With DFT (r2SCAN), we obtain for an O atom (bonded to 4 Zn; 3.89 Å from the defect) at interstitial H (charge -1; as H on metal; nearest metals Zn at 1.6 Å, Zn at 1.7 Å, Zn at 2.7 Å, Zn at 2.7 Å and Zn at 2.8 Å) in amorphous In-Zn oxide (In:Zn = 1:5) (remark: not checked against measurements; a learned potential made the glass; usually not the lowest form at this charge; without the cell's charged background, about 0.2 eV higher per unit of positive charge; with the core hole its sign may differ) an initial-state O 1s core-level binding energy shift relative to the O average in the defect-free film of -0.17 eV and a defect-induced initial-state shift in the O 1s binding energy of the same atom of 0.04 eV.
With DFT (r2SCAN), we obtain for an O atom (bonded to 3 In and 1 Zn; 2.59 Å from the defect) at an O vacancy holding two H (charge 0; as two H on metals; the missing O was bonded to 2 In and 2 Zn; nearest metals Zn at 1.9 Å, In at 2.2 Å, Zn at 2.5 Å, In at 2.5 Å and Zn at 3.0 Å) in amorphous 3:1:1 indium-gallium-zinc oxide (remark: not checked against measurements; a learned potential made the glass; with the core hole its sign may differ) an initial-state O 1s core-level binding energy shift relative to the O average in the defect-free film of -0.17 eV and a defect-induced initial-state shift in the O 1s binding energy of the same atom of 0.15 eV.